In the lab, WSe2 (P63/mmc) shows a band gap of 1.2 eV (indirect). According to TM, 3R-tungsten diselenide has a calculated energy band gap of 1.1 eV.
At the MS-PBEl level, tetragonal TaTiCo2 (P4/mmm) (1 + 1 superlattice) shows a calculated energy band gap of 0.0 eV.